Simulation summary

compound	space group	system	functional	remark	energy relative to the P1 order with 50% unlike pairs [meV/atom]
ZrHf₃O₈	P1, No. 1	P1 configuration, 41% heteroatomic pairs	MACE-MPA-0 (machine-learned potential)	-	0.222
InGa3Al2P2As4	P1	P1 order with 36% unlike pairs	DFT-HSE06	doubtful: it includes the strain energy of another functional's geometry	1.969